crystal  system  functional  remark  vertical ionization energy [eV]  adiabatic ionization energy (rearranged cation) [eV]  VEA [eV]  adiabatic electron affinity E<sub>ea</sub> [eV]  E(neutral) − E(anion) at the anion's equilibrium geometry [eV]
gaseous Ti(O)H2  name: dihydridooxotitanium  r²SCAN-D4//ωB97X-D3(BJ)  not checked against measurements  10.37  7.39  1.38  1.67  1.98